crystal  system  method  remark  result
aqueous-phase H3PO4 attack that cleaves the Hf–O bond of the Hf-silicate model cluster Hf(OSiH3)2(OH)-OSiH3  3 additional explicit water molecules, 1 M etchant, pathway in which the metal first binds the incoming group  LC-ωPBE-D3(BJ)/SMD//B3LYP-D4  this method missed its lab check; includes the metal's uptake of water; the metal may hold too few waters; forms with a further bridge, which can be much lower, were left out  ΔG of the reactant complex vs. separated reactants (25 °C) -61.9 kJ mol⁻¹; relative Gibbs energy of TS1 (Hf-O formation, 25 °C, separated reactants taken as zero) -20.3 kJ mol⁻¹; ΔG for forming the first intermediate, with the bond unbroken and a new non-water ligand on the metal, from the separate reactants at 25 °C -88.3 kJ mol⁻¹; ΔG(TS2, 2 H transfers) vs. separated reactants at 25 °C -65.7 kJ mol⁻¹; second-intermediate free energy referenced to the free reactants (bond not yet broken, entering group other than water bonded to the metal, 25 °C) -71.0 kJ mol⁻¹; relative Gibbs energy of TS3 (Hf-O scission, 25 °C, separated reactants = 0) -29.2 kJ mol⁻¹
water attack on SiH(SiH3)2-H (a cluster analogue of silicon) with Si–H bond rupture in aqueous media  6 additional explicit water molecules, pure water, associative mechanism  r²SCAN-D4/SMD//B3LYP-D4  this method missed its lab check  ΔG of the reactant complex vs. separated reactants (25 °C) 26.0 kJ mol⁻¹; free energy of the adduct intermediate relative to the isolated reactants at 25 °C 93.6 kJ mol⁻¹; free energy of the second transition state (Si–H bond breaking with 2 hydrogen transfers) with respect to the isolated reactants at 25 °C 94.5 kJ mol⁻¹; ΔG of the product complex vs. separated reactants (25 °C) -27.9 kJ mol⁻¹
the aqueous cleavage of the B-N bond of B(NH2)(OH)-NHB(NH2)2 (a cluster model of boron nitride) by H3PO4  3 further explicit waters, etchant at 1 mol/L, associative path  r²SCAN-D4/SMD//B3LYP-D4  this method missed its lab check  ΔG of the reactant complex vs. separated reactants (25 °C) -7.2 kJ mol⁻¹; ΔG‡(TS1) vs. separated reactants (B–O formation + H transfer, 25 °C) 14.2 kJ mol⁻¹; Gibbs free energy at 25 °C of adduct intermediate Int1 referenced to the infinitely separated reactants -31.4 kJ mol⁻¹; ΔG(TS2, 2 H transfers) vs. separated reactants at 25 °C -18.7 kJ mol⁻¹; G_rel of intermediate 2 (adduct, 25 °C, reference: reactants at infinite separation) -46.0 kJ mol⁻¹; relative Gibbs energy of TS3 (B-N scission, 25 °C, separated reactants = 0) -4.2 kJ mol⁻¹
the aqueous cleavage of the Si-Si bond of Si(SiH3)F2-SiH3 (a cluster model of silicon) by F⁻  1 further explicit water, etchant at 1 mol/L, associative path  PBE0-D3(BJ)/SMD//B3LYP-D4  this method missed its lab check; with so few waters the separated reactants lie too high, so the etchant seems too reactive  ΔG of the reactant complex vs. separated reactants (25 °C) 28.4 kJ mol⁻¹; Gibbs free energy at 25 °C of adduct intermediate Int1 referenced to the infinitely separated reactants -47.5 kJ mol⁻¹; ΔG(IM2) relative to isolated reactants (bond cleaved, new group on central atom, T = 25 °C) 14.3 kJ mol⁻¹; ΔG of the product complex vs. separated reactants (25 °C) -139.6 kJ mol⁻¹
aqueous cleavage of the Si-O bond of Si(C(CH3)3)(CH3)2-OSiH3 (a cluster model of a silylated oxide or low-k film) by H3PO4  direct mechanism with no adduct intermediate, 3 additional explicit waters, etchant concentration 1 mol/L  ωB97M-V/C-PCM//B3LYP-D4  this method missed its lab check  ΔG of the reactant complex vs. separated reactants (25 °C) 31.9 kJ mol⁻¹; ΔGTS vs. isolated reactants (Si–O formation + Si–O scission + 3 H transfers, T = 25 °C) 136.5 kJ mol⁻¹; ΔG of the product complex vs. separated reactants (25 °C) 17.4 kJ mol⁻¹
Si–O bond cleavage in Si(OSiH3)(OH)2-OH (a cluster model of SiO2) by HF together with H3O⁺ in aqueous solution  associative reaction path, 1 M etchant as a preformed complex, 3 added explicit waters  ωB97M-V/SMD//B3LYP-D4  this method missed its lab check  ΔG of the reactant complex vs. separated reactants (25 °C) 23.5 kJ mol⁻¹
aqueous-phase oxidation of Si(GeH3)2(OH)-GeH3 at its Si-Ge bond by a peracetic acid/HF mixture (SiGe cluster model)  stepwise oxidation by 1 molar preassociated etchant with 3 added explicit waters  ωB97M-V/C-PCM//B3LYP-D4  this method missed its lab check  ΔG of the reactant complex vs. separated reactants (25 °C) 22.0 kJ mol⁻¹; ΔG‡(TS1) vs. separated reactants (Si–O formation + H transfer, 25 °C) 78.0 kJ mol⁻¹; free energy of the adduct intermediate relative to the isolated reactants at 25 °C 77.4 kJ mol⁻¹; Gibbs energy of the second transition state relative to the separated reactants, Ge-O forms, Si-Ge breaks, O-O breaks and 2 H transfers, 25 °C 87.9 kJ mol⁻¹; ΔG of the product complex vs. separated reactants (25 °C) -428.7 kJ mol⁻¹
the aqueous oxidation of the Si-Si bond of Si(OH)F-Si on an edge of a ten-atom cage cut from silicon and capped with H, as on a (100) face (a cluster model of silicon) by ClO⁻  3 further explicit waters, etchant at 1 mol/L, multistep oxidation  LC-ωPBE-D3(BJ)/SMD//B3LYP-D4  this method missed its lab check  ΔG of the reactant complex vs. separated reactants (25 °C) 9.5 kJ mol⁻¹; free energy of the adduct intermediate relative to the isolated reactants at 25 °C 11.3 kJ mol⁻¹; Gibbs energy of the second transition state relative to the separated reactants (Si-O forms, Si-Si breaks and O-Cl breaks, 25 °C) 38.2 kJ/mol; ΔG of the product complex vs. separated reactants (25 °C) -468.0 kJ mol⁻¹
Si(OSiH3)(OH)2-OH + HF2⁻ + NH4⁺ reaction (aqueous, Si-O cleavage, SiO2 cluster model)  associative reaction path, 1 M etchant as a preformed complex, 3 added explicit waters  PBE0-D3(BJ)/SMD//B3LYP-D4  this method missed its lab check  ΔG of the reactant complex vs. separated reactants (25 °C) 8.9 kJ mol⁻¹; ΔG‡(TS1) vs. separated reactants (Si–F formation + H transfer, 25 °C) 44.1 kJ mol⁻¹; Gibbs free energy at 25 °C of adduct intermediate Int1 referenced to the infinitely separated reactants 31.0 kJ mol⁻¹; G_rel of intermediate 2 (adduct, 25 °C, reference: reactants at infinite separation) 24.6 kJ mol⁻¹; G_rel of the 3rd intermediate (adduct, T = 25 °C, zero at isolated reactants) 31.6 kJ mol⁻¹; relative Gibbs energy of TS3 (Si-O scission, 25 °C, separated reactants = 0) 36.8 kJ mol⁻¹
Ge–Si bond oxidation reaction between GeH3-SiH3 (cluster representation of SiGe) and the aqueous H2O2/HCl system  3 more explicit waters, c(etchant) = 1 mol/L, etchant preassembled, oxidation in one step  ωB97M-V/SMD//B3LYP-D4  this method missed its lab check  ΔG of the reactant complex vs. separated reactants (25 °C) 31.5 kJ mol⁻¹; transition-state Gibbs free energy relative to separated reactants, Ge-O and Si-O formation, Ge-Si and O-O cleavage and 2 H transfers at 25 °C 136.9 kJ mol⁻¹; ΔG of the product complex vs. separated reactants (25 °C) -409.9 kJ mol⁻¹
rupture of the Si–N linkage of Si(NHSiH3)(OH)2-NHSiH3, a molecular model of silicon nitride, by HF together with HCl in aqueous medium  associative reaction path, 1 M etchant as a preformed complex, 3 added explicit waters  ωB97M-V/C-PCM//B3LYP-D4  this method missed its lab check  ΔG of the reactant complex vs. separated reactants (25 °C) -6.9 kJ mol⁻¹; Gibbs energy change at 25 °C on going from the separated reactants to transition state 1 (Si-F formation accompanied by 3 H transfers) 20.7 kJ mol⁻¹; free energy of the adduct intermediate relative to the isolated reactants at 25 °C -23.6 kJ mol⁻¹; G_rel(TS2) at 25 °C (Si–N bond rupture, isolated reactants = 0) -15.1 kJ mol⁻¹; ΔG of the product complex vs. separated reactants (25 °C) -79.7 kJ mol⁻¹
Si–Br bond scission by HF2⁻(aq) in the Si(SiH3)3–Br cluster representing a halogen-etched Si surface  1 extra explicit H2O, etchant concentration 1 mol/L, stepwise via adduct  LC-ωPBE-D3(BJ)/SMD//B3LYP-D4  this method missed its lab check; with so few waters the separated reactants lie too high, so the etchant seems too reactive  ΔG of the reactant complex vs. separated reactants (25 °C) 35.3 kJ mol⁻¹; free energy of the adduct intermediate relative to the isolated reactants at 25 °C 0.6 kJ mol⁻¹; ΔG of the product complex vs. separated reactants (25 °C) -20.7 kJ mol⁻¹
Si-H bond cleavage in SiH(GeH3)(OH)-H (SiGe cluster model) by aqueous HF2⁻  extra explicit waters: 3, etchant: 1 M, mechanism: associative  ωB97M-V/C-PCM//B3LYP-D4  this method missed its lab check  ΔG of the reactant complex vs. separated reactants (25 °C) 24.3 kJ mol⁻¹; relative Gibbs energy of TS1 (Si-F formation, 25 °C, separated reactants taken as zero) 55.3 kJ mol⁻¹; free energy of the adduct intermediate relative to the isolated reactants at 25 °C 21.7 kJ mol⁻¹; ΔG‡ of TS2 (Si–H scission with H transfer, 25 °C) measured from the separated reactants 52.1 kJ mol⁻¹; ΔG of the product complex vs. separated reactants (25 °C) -90.8 kJ mol⁻¹
aqueous cleavage of the Si-O bond of Si(CH3)2-O in the ring Si(CH3)2O(SiH2O)2 (a cluster model of a low-k organosilicate) by HF2⁻  extra explicit waters: 3, etchant: 1 M, mechanism: associative  r²SCAN-D4/SMD//B3LYP-D4  this method missed its lab check  ΔG of the reactant complex vs. separated reactants (25 °C) 27.3 kJ mol⁻¹; relative Gibbs energy of TS1 (Si-F formation, 25 °C, separated reactants taken as zero) 87.7 kJ mol⁻¹; free energy of the adduct intermediate relative to the isolated reactants at 25 °C 61.3 kJ mol⁻¹; relative Gibbs energy of TS2 (Si-O cleavage and H transfer, 25 °C, separated reactants = 0) 64.9 kJ mol⁻¹; ΔG of the product complex vs. separated reactants (25 °C) 7.7 kJ mol⁻¹
neutral Si–O bond hydrolysis in SiF3–OSi(OH)3 (SiO2 cluster model) in water  4 additional explicit water molecules, pure water, associative mechanism  ωB97M-V/SMD//B3LYP-D4  this method missed its lab check  ΔG of the reactant complex vs. separated reactants (25 °C) 9.9 kJ mol⁻¹; Gibbs free energy at 25 °C of adduct intermediate Int1 referenced to the infinitely separated reactants 5.1 kJ mol⁻¹; G(TS2) − G(separated reactants) for H transfer at 25 °C 8.2 kJ mol⁻¹; G_rel of intermediate 2 (adduct, 25 °C, reference: reactants at infinite separation) 2.9 kJ mol⁻¹; Gibbs free energy of TS3 (H transfer) relative to the separated reactants at 25 °C 26.0 kJ mol⁻¹; G_rel of the 3rd intermediate (adduct, T = 25 °C, zero at isolated reactants) 19.0 kJ mol⁻¹
the aqueous cleavage of the Si-C bond of SiF3-CH=CH2 (a cluster model of a low-k film, as made or after a plasma) by HF2⁻  3 further explicit waters, etchant at 1 mol/L, associative path  LC-ωPBE-D3(BJ)/SMD//B3LYP-D4  this method missed its lab check  ΔG of the reactant complex vs. separated reactants (25 °C) 29.1 kJ mol⁻¹; Gibbs free energy at 25 °C of adduct intermediate Int1 referenced to the infinitely separated reactants -1.8 kJ mol⁻¹; Gibbs free energy ΔG at 25 °C of the second transition state, in which the Si–F bond forms and hydrogen is transferred, referenced to infinitely separated reactants 29.3 kJ mol⁻¹; G_rel of intermediate 2 (adduct, 25 °C, reference: reactants at infinite separation) 19.2 kJ mol⁻¹; Gibbs free energy of TS3 relative to separated reactants, Si-C cleavage with H transfer, at 25 °C 85.1 kJ mol⁻¹; ΔG of the product complex vs. separated reactants (25 °C) -122.8 kJ mol⁻¹
oxidation of the Ge-Ge bond in the GeH(GeH3)(OH)-GeH3 cluster (a model for germanium) by H2O2 in the presence of F⁻ in aqueous medium  3 more explicit waters, c(etchant) = 1 mol/L, etchant preassembled, oxidation in one step  r²SCAN-D4/SMD//B3LYP-D4  this method missed its lab check  ΔG of the reactant complex vs. separated reactants (25 °C) 16.3 kJ mol⁻¹; Gibbs free energy of activation from the separated reactants, 2 × Ge–O formed, Ge–Ge and O–O broken, 3 H transferred, T = 25 °C 94.2 kJ mol⁻¹; ΔG of the product complex vs. separated reactants (25 °C) -348.3 kJ mol⁻¹
aqueous Si-N bond scission in Si(SiH3)2(NH2)-NHSiH3, a silicon-rich nitride cluster, by H3PO4  extra explicit waters: 3, etchant: 1 M, mechanism: associative  ωB97M-V/C-PCM//B3LYP-D4  this method missed its lab check  ΔG of the reactant complex vs. separated reactants (25 °C) 3.6 kJ mol⁻¹; Gibbs free energy at 25 °C of adduct intermediate Int1 referenced to the infinitely separated reactants -11.1 kJ mol⁻¹; G(TS2) − G(separated reactants) for H transfer at 25 °C 5.3 kJ mol⁻¹; G_rel of intermediate 2 (adduct, 25 °C, reference: reactants at infinite separation) -19.7 kJ mol⁻¹; ΔG of the product complex vs. separated reactants (25 °C) -12.2 kJ mol⁻¹
aqueous cleavage of the Si-N bond of Si(OPO(OH)2)(OH)2-NHSiH3 (a cluster model of nitride in phosphoric acid) by H2F3⁻  extra explicit waters: 3, etchant: 1 M, mechanism: associative  ωB97M-V/C-PCM//B3LYP-D4  this method missed its lab check  ΔG of the reactant complex vs. separated reactants (25 °C) -4.9 kJ mol⁻¹; ΔG‡(TS1) vs. separated reactants (Si–F formation + H transfer, 25 °C) 12.6 kJ mol⁻¹; free energy of the adduct intermediate relative to the isolated reactants at 25 °C -39.6 kJ mol⁻¹; G_rel(TS2) at 25 °C (Si–N bond rupture, isolated reactants = 0) -33.8 kJ mol⁻¹; ΔG of the product complex vs. separated reactants (25 °C) -80.1 kJ mol⁻¹
Si-O hydrolysis of SiF3-OGa(OH)2(H2O)(aq) by H2O (Ga silicate cluster)  3 additional explicit water molecules, pure water, associative mechanism  r²SCAN-D4/SMD//B3LYP-D4  this method missed its lab check; includes the metal's uptake of water; the metal may hold too few waters; forms with a further bridge, which can be much lower, were left out  ΔG of the reactant complex vs. separated reactants (25 °C) -27.2 kJ mol⁻¹; ΔG‡(TS1) vs. separated reactants (Si–O formation + H transfer, 25 °C) 0.0 kJ mol⁻¹; Gibbs free energy at 25 °C of adduct intermediate Int1 referenced to the infinitely separated reactants -17.2 kJ mol⁻¹; G(TS2) − G(separated reactants) for H transfer at 25 °C -3.1 kJ mol⁻¹; G_rel of intermediate 2 (adduct, 25 °C, reference: reactants at infinite separation) -15.3 kJ mol⁻¹; relative Gibbs energy of TS3 (Si-O scission, 25 °C, separated reactants = 0) 10.6 kJ mol⁻¹
the aqueous cleavage of the Si-H bond of SiH(GeH3)(OH)-H (a cluster model of SiGe) by F⁻  3 further explicit waters, etchant at 1 mol/L, associative path  ωB97M-V/C-PCM//B3LYP-D4  this method missed its lab check  ΔG of the reactant complex vs. separated reactants (25 °C) 18.4 kJ mol⁻¹; Gibbs free energy at 25 °C of adduct intermediate Int1 referenced to the infinitely separated reactants 21.3 kJ mol⁻¹; ΔG(IM2) relative to isolated reactants (bond cleaved, new group on central atom, T = 25 °C) 75.0 kJ mol⁻¹; free energy at 25 °C of the third activated complex (2 hydrogen transfers) with the separated reactants taken as zero 72.6 kJ mol⁻¹; ΔG of the product complex vs. separated reactants (25 °C) -54.2 kJ mol⁻¹
aqueous Si-Cl bond hydrolysis in the halogen-etched Si model cluster Si(SiH3)3-Cl  1 M etchant, no further explicit water, direct path not via an adduct  ωB97M-V/C-PCM//B3LYP-D4  this method missed its lab check  ΔG of the reactant complex vs. separated reactants (25 °C) 12.6 kJ mol⁻¹; free energy of activation (ΔG‡) measured from the separate reactants for Si-Cl bond rupture accompanied by Si-O bond formation and hydrogen transfer at 25 °C 104.5 kJ mol⁻¹; ΔG of the product complex vs. separated reactants (25 °C) 30.9 kJ mol⁻¹
aqueous Cd-Se scission with HF as the etching species (Cd(OH)(H2O)2-SeH cluster for CdSe)  3 additional explicit water molecules, 1 M etchant, pathway in which the metal first binds the incoming group  ωB97M-V/SMD//B3LYP-D4  this method missed its lab check; includes the metal's uptake of water; the metal may hold too few waters  ΔG of the reactant complex vs. separated reactants (25 °C) -44.8 kJ mol⁻¹; relative Gibbs energy of TS1 (Cd-F formation, 25 °C, separated reactants taken as zero) -31.6 kJ mol⁻¹; G(intermediate) − G(separated reactants) at 25 °C (bond intact, new non-aqua ligand on the metal) -43.1 kJ mol⁻¹; free energy of the second transition state with respect to the isolated reactants, Cd–O bond making and Cd–Se bond breaking, 25 °C 15.6 kJ mol⁻¹; ΔG of the product complex vs. separated reactants (25 °C) 3.6 kJ mol⁻¹
aqueous Ti-O scission with F⁻ as the etching species (Ti(OH)3-OTi(OH)3 cluster for TiO2)  4 additional explicit water molecules, 1 M etchant, pathway in which the metal first binds the incoming group  LC-ωPBE-D3(BJ)/SMD//B3LYP-D4  this method missed its lab check; includes the metal's uptake of water; the metal may hold too few waters; forms with a further bridge, which can be much lower, were left out  ΔG of the reactant complex vs. separated reactants (25 °C) 6.5 kJ mol⁻¹; relative Gibbs energy of TS1 (Ti-F formation, 25 °C, separated reactants taken as zero) 17.3 kJ mol⁻¹; G(intermediate) − G(separated reactants) at 25 °C (bond intact, new non-aqua ligand on the metal) -16.2 kJ mol⁻¹; G_rel(TS2) at 25 °C (Ti–O bond rupture, isolated reactants = 0) 19.3 kJ mol⁻¹; ΔG of the product complex vs. separated reactants (25 °C) 11.3 kJ mol⁻¹
aqueous Si-Ge scission with F⁻ as the etching species (Si(OH)3-Ge(GeH3)3 cluster for SiGe)  extra explicit waters: 3, etchant: 1 M, mechanism: associative  ωB97M-V/C-PCM//B3LYP-D4  this method missed its lab check  ΔG of the reactant complex vs. separated reactants (25 °C) 10.3 kJ mol⁻¹; relative Gibbs energy of TS1 (Si-F formation, 25 °C, separated reactants taken as zero) 40.3 kJ mol⁻¹; Gibbs free energy at 25 °C of adduct intermediate Int1 referenced to the infinitely separated reactants 14.0 kJ mol⁻¹; G_rel(TS2) at 25 °C (Si–Ge bond rupture, isolated reactants = 0) 9.3 kJ mol⁻¹; ΔG(IM2) relative to isolated reactants (bond cleaved, new group on central atom, T = 25 °C) -40.4 kJ mol⁻¹; Gibbs free energy of TS3 (H transfer) relative to the separated reactants at 25 °C -2.3 kJ mol⁻¹
the aqueous cleavage of the Zr-O bond of Zr(OH)3-OZr(OH)3 (a cluster model of ZrO2) by H3PO4  2 further explicit waters, etchant at 1 mol/L, a path on which the metal first binds the new group  r²SCAN-D4/SMD//B3LYP-D4  this method missed its lab check; includes the metal's uptake of water; the metal may hold too few waters; forms with a further bridge, which can be much lower, were left out  ΔG of the reactant complex vs. separated reactants (25 °C) -76.9 kJ mol⁻¹; relative Gibbs energy of TS1 (Zr-O formation, 25 °C, separated reactants taken as zero) -69.3 kJ mol⁻¹; ΔG for forming the first intermediate, with the bond unbroken and a new non-water ligand on the metal, from the separate reactants at 25 °C -105.3 kJ mol⁻¹; G(TS2) − G(separated reactants) for H transfer at 25 °C -94.4 kJ mol⁻¹; second-intermediate free energy referenced to the free reactants (bond not yet broken, entering group other than water bonded to the metal, 25 °C) -112.4 kJ mol⁻¹; Gibbs free energy of TS3 (Zr-O bond formation) relative to the separated reactants at 25 °C -111.6 kJ mol⁻¹
reaction of H3O⁺(aq) with the TiO2 model cluster TiF3-OTi(OH)3 that hydrolyzes the Ti–O bond  3 additional explicit water molecules, 1 M etchant, hydrolysis  PBE0-D3(BJ)/SMD//B3LYP-D4  this method missed its lab check; includes the metal's uptake of water; the metal may hold too few waters; forms with a further bridge, which can be much lower, were left out  ΔG of the reactant complex vs. separated reactants (25 °C) -23.8 kJ mol⁻¹; Gibbs free energy of activation for Ti–O bond cleavage at 25 °C relative to the separated reactants 28.1 kJ mol⁻¹; ΔG of the product complex vs. separated reactants (25 °C) 11.9 kJ mol⁻¹
Ge(OH)3-GeH3/H2O etch reaction (germanium cluster model, Ge-Ge bond breaking, NH3-assisted, aqueous)  extra explicit waters: 3, etchant: 1 M, mechanism: associative  LC-ωPBE-D3(BJ)/SMD//B3LYP-D4  this method missed its lab check  ΔG of the reactant complex vs. separated reactants (25 °C) 22.8 kJ mol⁻¹; ΔG‡(TS1) vs. separated reactants (Ge–O formation + H transfer, 25 °C) 47.6 kJ mol⁻¹; Gibbs free energy at 25 °C of adduct intermediate Int1 referenced to the infinitely separated reactants 40.7 kJ mol⁻¹; ΔG_TS2 (Ge-Ge breaking, T = 25 °C, relative to the free reactants) 115.3 kJ mol⁻¹; ΔG(IM2) relative to isolated reactants (bond cleaved, new group on central atom, T = 25 °C) 111.4 kJ mol⁻¹; Gibbs free energy of TS3 (H transfer) relative to the separated reactants at 25 °C 116.7 kJ mol⁻¹
aqueous cleavage of the Si-O bond of Si(OH)-O at a corner of the cube Si8O12, whose other corners bear H (a cluster model of SiO2) by F⁻  extra explicit waters: 3, etchant: 1 M, mechanism: associative  LC-ωPBE-D3(BJ)/SMD//B3LYP-D4  this method missed its lab check  ΔG of the reactant complex vs. separated reactants (25 °C) 23.6 kJ mol⁻¹; relative Gibbs energy of TS1 (Si-F formation, 25 °C, separated reactants taken as zero) 53.3 kJ mol⁻¹; free energy of the adduct intermediate relative to the isolated reactants at 25 °C 29.2 kJ mol⁻¹
Si–N bond breaking mediated by two HF in the SiCN model compound Si(CH3)(OH)2-NHSiH3 in water  associative reaction path, 1 M etchant as a preformed complex, 3 added explicit waters  r²SCAN-D4/SMD//B3LYP-D4  this method missed its lab check  ΔG of the reactant complex vs. separated reactants (25 °C) 13.7 kJ mol⁻¹; relative Gibbs energy of TS1 (Si-F formation, 25 °C, separated reactants taken as zero) 37.6 kJ mol⁻¹; free energy of the adduct intermediate relative to the isolated reactants at 25 °C -2.1 kJ mol⁻¹; G_rel(TS2) at 25 °C (Si–N bond rupture, isolated reactants = 0) 2.3 kJ mol⁻¹; ΔG of the product complex vs. separated reactants (25 °C) -50.0 kJ mol⁻¹
rupture of the Si–N linkage of Si(NH2)(OH)2-N(SiH3)2, a molecular model of silicon nitride, by HF together with H3PO4 in aqueous medium  associative reaction path, 1 M etchant as a preformed complex, 3 added explicit waters  ωB97M-V/C-PCM//B3LYP-D4  this method missed its lab check  ΔG of the reactant complex vs. separated reactants (25 °C) -10.0 kJ mol⁻¹; ΔG‡(TS1) vs. separated reactants (Si–F formation + H transfer, 25 °C) 8.3 kJ mol⁻¹; Gibbs free energy at 25 °C of adduct intermediate Int1 referenced to the infinitely separated reactants -23.6 kJ mol⁻¹; G(TS2) − G(separated reactants) for H transfer at 25 °C -16.2 kJ mol⁻¹; G_rel of intermediate 2 (adduct, 25 °C, reference: reactants at infinite separation) -13.4 kJ mol⁻¹; relative Gibbs energy of TS3 (Si-N scission, 25 °C, separated reactants = 0) 5.2 kJ mol⁻¹
In–N bond cleavage in In(NH2)2(NH3)-NHIn(NH2)2(NH3) (a cluster model of InN) by HF together with H3O⁺ in aqueous solution  1 M pre-complexed etchant, +3 explicit H2O, new metal-ligand bond forms first  ωB97M-V/C-PCM//B3LYP-D4  this method missed its lab check; includes the metal's uptake of water; the metal may hold too few waters; forms with a further bridge, which can be much lower, were left out  ΔG of the reactant complex vs. separated reactants (25 °C) -410.4 kJ mol⁻¹; relative Gibbs energy of TS1 (In-F formation, 25 °C, separated reactants taken as zero) -372.3 kJ mol⁻¹; G(intermediate) − G(separated reactants) at 25 °C (bond intact, new non-aqua ligand on the metal) -428.8 kJ mol⁻¹; G_rel(TS2) at 25 °C (In–N bond rupture, isolated reactants = 0) -345.7 kJ mol⁻¹; ΔG of the product complex vs. separated reactants (25 °C) -419.5 kJ mol⁻¹